Compound & Symmetry & Case & Method & Mean outward displacement of first-shell atoms from the defect site [angstrom] & Greatest distance moved by any host atom [angstrom] \\
\hline
Cd5Zn2S4Se3 & R3m & neutral Se vacancy (site 2 of 3), 42-atom cell & HSE06 hybrid DFT & -0.331 & 0.554 \\
Zr6AgIn & Pm-3, No. 200 & V_Zr^{×}, supercell of 32 atoms & r2SCAN meta-GGA & -0.020 & 0.270 \\
Y3Ag3SnSe8 & R-3m, No. 166 & Y_Ag^{×}, supercell of 30 atoms & r2SCAN meta-GGA & -0.030 & 0.145 \\
GaAl5PAs5 & R3 & neutral As vacancy (site 1 of 3), 24-atom cell & r2SCAN meta-GGA & -0.247 & 0.448 \\